Within r²SCAN+rVV10, SnWMoTe₆ (Cm, monoclinic) is found to have a calculated density of 7.674 g cm⁻³, a mean distance to the closest neighbouring atom of 2.760 Å, an a-axis lattice constant of 17.17 Å, a length of lattice vector b of 3.618 Å, a unit-cell parameter c of 8.185 Å and an angle between the a and c axes of the conventional cell of 97.77 deg.

ordered Sn₀.₅Ge₀.₅O₂ (I4₁md, tetragonal) was studied in r²SCAN+rVV10, where its ΔEf equals -1.88 eV atom⁻¹.